Simulation summary

harmonic transition-state theory on optB88-vdW//rev-vdW-DF2 run on Si₂H₆* → SiH₃SiH₂* + H* over Si-terminated CoSi₂(111) in the presence of 3.4 acetylacetonate (acac) per nm², 1.49 nm² cell, acac: acetylacetonate (remark: the same calculation in rev-vdW-DF2 missed its lab check on clean surfaces' barriers; the layer has a lower arrangement that the search missed; the surface itself rearranges; the layer rearranges into a higher form than its reference, and a lower one may exist) finished: log10 k_f(200 °C) in s⁻¹ = -5.8, log10 k_f(300 °C) in s⁻¹ = -3.0, log10 k_f(400 °C) in s⁻¹ = -1.0, log10(s_r) at 300 °C, with s_r the reactive sticking coefficient without blocking by the layer = -14.8
ωB97M-V/SMD//B3LYP-D4 run on Ge-N bond breaking by aqueous H₃PO₄ etchant on surface-oxidized Ge nitride (surface cluster model GeF₃-NHGe(OH)₃), extra explicit waters: 3, etchant: 1 M, mechanism: associative (remark: this method missed its lab check) finished: electronic energy of the entrance-channel complex relative to the separated-reactant asymptote = -52.8 kJ mol⁻¹, electronic energy of intermediate 1 (adduct) referenced to the infinitely separated reactants = -108.5 kJ mol⁻¹, electronic energy of the second saddle point (H transfer) relative to the separated-reactant asymptote = -83.8 kJ mol⁻¹, electronic energy of the second intermediate (adduct) relative to the isolated reactants = -105.9 kJ mol⁻¹, electronic energy of TS3 (Ge–O bond formation) relative to separated reactants = -105.6 kJ mol⁻¹, electronic energy of the adduct (third intermediate) referenced to the infinitely separated reactants = -169.8 kJ mol⁻¹
LAK on r2SCAN geometries run on amorphous In-Ga-Zn oxide (In:Ga:Zn = 2:1:2), Ga atom (bonded to 5 O; 3.40 Å from the defect) at interstitial H (charge -1; as H on metal; nearest metals Zn at 1.7 Å, Ga at 2.0 Å, Zn at 2.0 Å, Ga at 3.1 Å and Zn at 3.2 Å) (remark: such values missed their lab check; a learned potential made the glass; usually not the lowest form at this charge) finished: ⁷¹Ga NMR quadrupolar coupling parameter C_Q = -19.0 MHz
transition-state theory on rev-vdW-DF2//r2SCAN+rVV10 run on pristine W(110) surface, etch step CF4(g) → CF2 (on 1 W) + 2 F (each on 1 W) (CF4 breaking its C-F bond), cell area 1.13 nm² (remark: not checked against measurements) finished: log10 of the rate per empty site in s⁻¹ for gas-phase reactant at 1 Torr crossing the barrier at 25 °C = -12.9, log10 of the rate per empty site in s⁻¹ for gas-phase reactant at 1 Torr crossing the barrier at 250 °C = -5.7, log10 of the rate per empty site in s⁻¹ for gas-phase reactant at 1 Torr crossing the barrier at 600 °C = -1.6, log10 of the surface reaction rate constant in s⁻¹ at 25 °C, from the adsorbed state = -4.8
r²SCAN run on polar orthorhombic HfO₂ (Pca2₁), Zr substitutional on Hf complexed with a N substitutional on O (ZrHf–NO), C1-symmetric defect at the 3-fold O site, q = +3 finished: ⟨d(N–O)⟩ over 2 O neighbors of the defect N = 1.453 angstrom, net integrated spin magnetization = 0 μ_B
r2SCAN+rVV10 with HSE06 band edges run on MgZnSe₂ (P4̄m2), Fe substitutional on Mg (FeMg), ordered alloy, chemical potentials referenced to the elemental phases (remark: not checked against measurements) finished: defect formation enthalpy with the Fermi energy at midgap = 2.40 eV, thermodynamically stable charge state at E_F = E_VBM + E_g/2 = 0.00 e
rev-vdW-DF2 run on Ru(CH₃)F₄ adsorbate on the Al/Ru-terminated RuAl(110) facet (remark: this method missed its lab check; some starts fell apart, so it may be short-lived) finished: E_f (vs. Ru(s), CH₄(g), HF(g), H₂(g)) = -0.45 eV
r2SCAN+rVV10 run on pristine Co(0001) surface, reaction WF4* → WF3* + F* (further dissociation; following WF6 → WF5* + F* and then WF5* → WF4* + F*; the grafted W is bonded to five Co of the surface), surface supercell of 0.84 nm² finished: ZPE correction to the barrier = -0.05 eV, zero-point vibrational contribution to the energy of reaction = -0.04 eV